Computed values

compound & space group & system & method & mean outward shift of the defect site's first shell of neighbours [Å] & largest shift of a host atom [Å] \\
\hline
As2 C1 Ca2 Y2 & P$\bar{6}$m2 & neutral calcium-on-yttrium antisite (3-fold site), 28-atom cell & DFT (PBEsol) & 0.103 & 0.103 \\
TiTaSi4 & Amm2 & neutral Si vacancy (site 3 of 4), 30-atom cell & r2SCAN meta-GGA & -0.024 & 0.148 \\
ordered MoS$_{1.75}$Se$_{0.25}$ & P3m1 & neutral vacancy on the selenium sublattice, 48-atom cell & PBE+D3(BJ) & -0.047 & 0.057 \\
ordered Sn$_{0.125}$Si$_{0.875}$ & P$\bar{4}$3m & neutral tin-on-silicon antisite (next to 4 Si), 32-atom cell & DFT (PBE) & 0.183 & 0.183 \\
As1 Ga1 In2 Sb2 & Pmn2$_{1}$ & neutral antimony-on-arsenic antisite, 24-atom cell & DFT (PBEsol) & 0.129 & 0.161 \\
C2 Sb1 V1 & R3m & neutral vanadium-on-antimony antisite, 28-atom cell & DFT (PBE) & 0.022 & 0.239 \\
Ni2In3 & P-3m1 & neutral In vacancy (6-fold site), 30-atom cell & DFT (PBEsol) & 0.064 & 0.218 \\
As1 Cu1 Si1 Zr1 & P4/nmm & neutral copper-on-arsenic antisite, 32-atom cell & DFT (PBEsol) & -0.011 & 0.045 \\
Al1 B5 N6 & Cm & neutral vacancy on the boron sublattice (site 5 of 5), 36-atom cell & rVV10 & 0.138 & 0.234 \\
CuGa5Se8 & P-42m & neutral Se vacancy (next to 3 Ga), 28-atom cell & DFT (PBEsol) & -0.346 & 0.698 \\
ordered Ge$_{2.5}$Si$_{0.5}$N$_{4}$ & R$\bar{3}$m & neutral vacancy on the germanium sublattice (4-fold site), 28-atom cell & DFT (PBEsol) & 0.151 & 0.179 \\
ordered Ge$_{1.5}$Si$_{1.5}$N$_{4}$ & P$\bar{6}$ & neutral vacancy on the silicon sublattice, 28-atom cell & DFT (PBEsol) & 0.095 & 0.198 \\
ScGa2AlN4 & P-42m & neutral Al-on-Ga antisite, 32-atom cell & DFT (PBEsol) & -0.051 & 0.052 \\
Ga3AlAs4 & Pm & neutral Al-on-As antisite (site 6 of 8), 32-atom cell & DFT (PBEsol) & 0.070 & 0.127 \\
Na2 O2 Pb1 & P2$_{1}$2$_{1}$2$_{1}$ & neutral vacancy on the oxygen sublattice (next to 5 Na and 1 Pb), 40-atom cell & DFT (PBEsol) & 0.112 & 0.192 \\
Hf1 Se1 Si1 & P4/nmm & neutral silicon-on-selenium antisite, under -1% of biaxial strain in the (001) plane, 24-atom cell & DFT (PBEsol) & -0.031 & 0.040 \\
rhombohedral BaTiO$_{3}$ & - & neutral vacancy on the titanium sublattice, under -1.6% of biaxial strain in the (0001) plane, 35-atom cell & DFT (PBE) & 0.306 & 0.325 \\
Te4 Ti1 Zn1 & P2/m & neutral vacancy on the zinc sublattice, 24-atom cell & DFT (PBEsol) & -0.090 & 0.175 \\
α-CuAlCl$_{4}$ & - & neutral vacancy on the copper sublattice, 24-atom cell & r2SCAN meta-GGA & 0.043 & 0.091 \\
CuPt-ordered InP$_{0.5}$As$_{0.5}$ & - & neutral arsenic-on-phosphorus antisite, 28-atom cell & DFT (PBE) & 0.066 & 0.067 \\
Al1 La1 Si1 & I4$_{1}$md & neutral lanthanum-on-aluminum antisite, 30-atom cell & DFT (PBE) & 0.181 & 0.266 \\
ordered In$_{0.4}$Ga$_{0.6}$Sb & P1 & neutral vacancy on the indium sublattice (site 1 of 2), 30-atom cell & r2SCAN meta-GGA & -0.414 & 0.490 \\
τ-boride Zr$_{2}$Co$_{21}$B$_{6}$ & - & neutral vacancy on the cobalt sublattice (12-fold site), 29-atom cell & DFT (PBE) & -0.003 & 0.004 \\
YScAlN3 & Pm & neutral Al vacancy (6-fold site), 24-atom cell & DFT (PBE) & 0.147 & 0.209 \\